Simulation summary

Task: estimate the ωB97X-D3(BJ) result for gaseous NbFCl⁺ (triplet, cation of: chlorofluoroniobium).
Answer: ZPE 0.083 eV

Task: estimate the ωB97X-D3(BJ) result for gaseous WSCl3 (name: trichlorosulfidotungsten).
Answer: ZPE 0.148 eV, harmonic wavenumber of the lowest-frequency vibration 74 cm-1 and max. harmonic vib. freq. 603 cm-1

Q: What does ωB97X-D3(BJ) give for gaseous Co(NH2)2 (name: diamidocobalt)?
A: The ZPE is 1.351 eV, the harmonic wavenumber of the lowest-frequency vibration is 137 cm-1 and the max. harmonic vib. freq. is 3663 cm-1.

Q: What does ωB97X-D3(BJ) give for gaseous CrO3⁻ (doublet, anion of: chromium trioxide)?
A: The ZPE is 0.238 eV.

Task: estimate the ωB97X-D3(BJ) result for gaseous HfCl2(NH2)2 (name: diamidodichlorohafnium).
Answer: ZPE 1.405 eV

Q: What does ωB97X-D3(BJ) give for gaseous BHI (name: hydridoiodoboron)?
A: The ZPE is 0.254 eV.

Q: What does ωB97X-D3(BJ) give for gaseous Cu(acac)(CNMe) (name: (acetylacetonato)(methyl isocyanide)copper)?
A: The ZPE is 4.375 eV.

Q: What does ωB97X-D3(BJ) give for gaseous CdCl (name: cadmium monochloride)?
A: The ZPE is 0.020 eV and the harmonic vibrational frequency is 325 cm-1.

Task: estimate the ωB97X-D3(BJ) result for gaseous Si(NEt2)(OMe)3 (name: (diethylamino)trimethoxysilane).
Answer: ZPE 7.367 eV

Q: What does ωB97X-D3(BJ) give for gaseous RhCp(CO)(PH3) (name: carbonyl(cyclopentadienyl)(phosphine)rhodium)?
A: The ZPE is 3.317 eV.

Task: estimate the ωB97X-D3(BJ) result for gaseous InFI⁻ (singlet, anion of: fluoroiodoindium).
Answer: ZPE 0.042 eV

Q: What does ωB97X-D3(BJ) give for gaseous IrCp(C2H4)2⁻ (doublet, anion of: (cyclopentadienyl)bis(ethylene)iridium) (remark: the ion is at best metastable)?
A: The ZPE is 5.148 eV.

Q: What does ωB97X-D3(BJ) give for gaseous GaH⁺ (doublet, cation of: gallium monohydride)?
A: The ZPE is 0.089 eV and the harmonic vibrational frequency is 1441 cm-1.

Task: estimate the ωB97X-D3(BJ) result for gaseous TaH2F (name: fluorodihydridotantalum).
Answer: ZPE 0.357 eV

Q: What does ωB97X-D3(BJ) give for gaseous WSCl2⁻ (doublet, anion of: dichlorosulfidotungsten) (remark: a ground state's spin is unsure)?
A: The ZPE is 0.097 eV.

Q: What does ωB97X-D3(BJ) give for gaseous TiH2Cl2⁻ (doublet, anion of: dichlorodihydridotitanium)?
A: The ZPE is 0.337 eV, the harmonic wavenumber of the lowest-frequency vibration is 91 cm-1 and the max. harmonic vib. freq. is 1601 cm-1.